[r²SCAN+rVV10] polar orthorhombic (space group No. 29) ZrO2 co-substituted with La (12.5% of cation sites) and Ce (6.25% of cation sites) plus compensating O-site vacancies (3.12% of O sites), 0 GPa, Zr26La4Ce2O62 quasirandom supercell, single configuration, single domain, 1-axis on the long axis, 3-axis on the polarization vector as defined from cubic fluorite (remark: not checked against measurements; the polar phase is strongly distorted): C11 = 321 GPa, C22 = 365 GPa, C33 = 361 GPa, C23 = 135 GPa, C13 = 113 GPa, C12 = 127 GPa
[r²SCAN+rVV10] polar Pca2₁ ZrO2 containing Sr on 6.25% of cation sites together with compensating O-site vacancies on 3.12% of O sites, film orientation (001), biaxial strain -2%, alloy model: one Zr30Sr2O62 SQS, domain state: single, tensor axes: 1 = long axis, 3 = P direction from the fluorite reference (remark: not checked against measurements): C11 = 388 GPa, C22 = 323 GPa, C33 = 362 GPa, C23 = 126 GPa, C13 = 129 GPa, C12 = 172 GPa
[HSE06] wurtzite-type GaN with scandium substituted on 25% of the cation sites, σ = 0, monodomain, single SQS configuration, Ga36Sc12N48 (remark: not checked against measurements): C11 = 307 GPa, C12 = 139 GPa, C13 = 118 GPa, C33 = 273 GPa, C44 = 85 GPa
[r²SCAN+rVV10] wurtzite AlN with Gd on 33.3% of the cation sites, (0001) film at +2% biaxial strain, one quasi-random Al32Gd16N48 cell, single domain (remark: not checked against measurements): C11 = 231 GPa, C12 = 114 GPa, C13 = 111 GPa, C33 = 220 GPa, C44 = 79 GPa
[r²SCAN+rVV10] wurtzite-type GaN with lanthanum substituted on 33.3% of the cation sites, (0001) monodomain film, in-plane biaxial strain -2%, a single quasi-random Ga32La16N48 configuration (remark: not checked against measurements): C11 = 193 GPa, C12 = 114 GPa, C13 = 100 GPa, C33 = 225 GPa, C44 = 34 GPa
[HSE06] polar orthorhombic (Pca21) HfO2 with Si on 6.25% of the cation sites, with the dopants filling adjacent cation planes in turn, normal to the polar phase's b axis, stress-free, Hf30Si2O64 cell, single domain, axis 1 the long one and 3 along the polarization as counted from fluorite (remark: not checked against measurements; the polar phase is strongly distorted; linear only in small strains): C11 = 255 GPa, C22 = 428 GPa, C33 = 419 GPa, C23 = 152 GPa, C13 = 98 GPa, C12 = 116 GPa
[LDA] polar Pca2₁ phase of HfO2 with 12.5 cat.% Te, 0 GPa, Hf28Te4O64 quasirandom supercell, single configuration, single domain, 1-axis on the long axis, 3-axis on the polarization vector as defined from cubic fluorite (remark: not checked against measurements): C11 = 389 GPa, C22 = 374 GPa, C33 = 370 GPa, C23 = 134 GPa, C13 = 131 GPa, C12 = 169 GPa
[r²SCAN+rVV10] (Li, In)-codoped w-ZnO with Li on 25% and In on 25% of cation sites, σ = 0, monodomain, single SQS configuration, Zn24Li12In12O48 (remark: not checked against measurements): C11 = 145 GPa, C12 = 89 GPa, C13 = 81 GPa, C33 = 99 GPa, C44 = 36 GPa
[r²SCAN+rVV10] polar Pca2₁ ZrO2 containing Yb on 12.5% of cation sites together with compensating O-site vacancies on 3.12% of O sites, 0 GPa, Zr28Yb4O62 quasirandom supercell, single configuration, single domain, 1-axis on the long axis, 3-axis on the polarization vector as defined from cubic fluorite (remark: not checked against measurements): C11 = 326 GPa, C22 = 387 GPa, C33 = 376 GPa, C23 = 133 GPa, C13 = 101 GPa, C12 = 139 GPa
[LDA] Al-doped ferroelectric HfO2 (Pca21, 12.5% cation substitution, 3.12% of O sites vacant for charge compensation) with dopants filling adjacent (001) cation planes one after another, zero stress, Hf28Al4O62 supercell, single domain, axis 1 ∥ long axis, axis 3 ∥ P (fluorite reference) (remark: not checked against measurements): C11 = 336 GPa, C22 = 392 GPa, C33 = 398 GPa, C23 = 137 GPa, C13 = 104 GPa, C12 = 137 GPa
[PBEsol] (Sr, Ge)-codoped w-AlN with Sr on 8.33% and Ge on 8.33% of cation sites, σ = 0, monodomain, single SQS configuration, Al40Sr4Ge4N48 (remark: not checked against measurements): C11 = 310 GPa, C12 = 122 GPa, C13 = 104 GPa, C33 = 307 GPa, C44 = 89 GPa
[PBEsol] wurtzite-type AlN with lanthanum substituted on 8.33% of the cation sites, σ = 0, monodomain, single SQS configuration, Al44La4N48 (remark: not checked against measurements): C11 = 313 GPa, C12 = 132 GPa, C13 = 108 GPa, C33 = 310 GPa, C44 = 89 GPa
[PBEsol] wurtzite AlN with Sr on 12.5% of the cation sites and Ge on 12.5% of the cation sites, stress-free, one quasi-random Al36Sr6Ge6N48 cell, single domain (remark: not checked against measurements): C11 = 283 GPa, C12 = 122 GPa, C13 = 97 GPa, C33 = 289 GPa, C44 = 81 GPa
[r²SCAN+rVV10] wurtzite Al0.67Sc0.33N with Ga on 8.33% of the cation sites, stress-free, one quasi-random Al28Sc16Ga4N48 cell, single domain (remark: not checked against measurements): C11 = 309 GPa, C12 = 151 GPa, C13 = 133 GPa, C33 = 211 GPa, C44 = 99 GPa
[PBEsol] polar Pca2₁ ZrO2 containing Sc on 6.25% of cation sites together with compensating O-site vacancies on 1.56% of O sites, film orientation (001), biaxial strain -2%, alloy model: one Zr30Sc2O63 SQS, domain state: single, tensor axes: 1 = long axis, 3 = P direction from the fluorite reference (remark: not checked against measurements): C11 = 411 GPa, C22 = 376 GPa, C33 = 398 GPa, C23 = 146 GPa, C13 = 135 GPa, C12 = 192 GPa
[LDA] wurtzite-type ZnO with cadmium substituted on 25% of the cation sites, (0001) monodomain film, in-plane biaxial strain +2%, a single quasi-random Zn36Cd12O48 configuration (remark: not checked against measurements; the gap is narrow, which makes responses unsure): C11 = 194 GPa, C12 = 123 GPa, C13 = 110 GPa, C33 = 161 GPa, C44 = 35 GPa
[r2SCAN] polar Pca2₁ phase of HfO2 with 6.25 cat.% Ti, film orientation (001), biaxial strain +1%, alloy model: one Hf30Ti2O64 SQS, domain state: single, tensor axes: 1 = long axis, 3 = P direction from the fluorite reference (remark: not checked against measurements): C11 = 248 GPa, C22 = 383 GPa, C33 = 380 GPa, C23 = 110 GPa, C13 = 59 GPa, C12 = 77 GPa
[r²SCAN+rVV10] wurtzite-type Al0.83Sc0.17N with lanthanum substituted on 8.33% of the cation sites, σ = 0, monodomain, single SQS configuration, Al36Sc8La4N48 (remark: not checked against measurements): C11 = 286 GPa, C12 = 143 GPa, C13 = 116 GPa, C33 = 257 GPa, C44 = 85 GPa
[PBEsol] La-doped ferroelectric ZrO2 (Pca21, 6.25% cation substitution, 1.56% of O sites vacant for charge compensation) with dopants filling adjacent (001) cation planes one after another, zero stress, Zr30La2O63 supercell, single domain, axis 1 ∥ long axis, axis 3 ∥ P (fluorite reference) (remark: not checked against measurements): C11 = 334 GPa, C22 = 342 GPa, C33 = 327 GPa, C23 = 108 GPa, C13 = 108 GPa, C12 = 137 GPa
[r2SCAN] wurtzite AlN with Sr on 4.17% of the cation sites and Sn on 4.17% of the cation sites, stress-free, one quasi-random Al44Sr2Sn2N48 cell, single domain (remark: not checked against measurements): C11 = 361 GPa, C12 = 132 GPa, C13 = 106 GPa, C33 = 344 GPa, C44 = 108 GPa
[r²SCAN+rVV10] (Ca, Ta)-codoped w-AlN with Ca on 25% and Ta on 12.5% of cation sites, σ = 0, monodomain, single SQS configuration, Al30Ca12Ta6N48 (remark: not checked against measurements): C11 = 238 GPa, C12 = 116 GPa, C13 = 96 GPa, C33 = 140 GPa, C44 = 67 GPa
[LDA] wurtzite-type AlN with scandium substituted on 16.7% of the cation sites, (0001) monodomain film, in-plane biaxial strain +3%, a single quasi-random Al40Sc8N48 configuration (remark: not checked against measurements): C11 = 311 GPa, C12 = 125 GPa, C13 = 128 GPa, C33 = 182 GPa, C44 = 124 GPa
[r²SCAN+rVV10] polar Pca2₁ Hf0.5Zr0.5O2 containing Zn on 9.38% of cation sites together with compensating O-site vacancies on 4.69% of O sites, 0 GPa, Zr15Hf14Zn3O61 quasirandom supercell, single configuration, single domain, 1-axis on the long axis, 3-axis on the polarization vector as defined from cubic fluorite (remark: not checked against measurements; linear only in small strains): C11 = 328 GPa, C22 = 355 GPa, C33 = 352 GPa, C23 = 118 GPa, C13 = 100 GPa, C12 = 132 GPa
[r2SCAN] polar Pca2₁ Hf0.5Zr0.5O2 containing Ca on 3.12% of cation sites together with compensating O-site vacancies on 1.56% of O sites, film orientation (111), biaxial strain -1%, alloy model: one Zr16Hf15CaO63 SQS, domain state: single, tensor axes: 1 = long axis, 3 = P direction from the fluorite reference (remark: not checked against measurements): C11 = 384 GPa, C22 = 396 GPa, C33 = 392 GPa, C23 = 133 GPa, C13 = 122 GPa, C12 = 154 GPa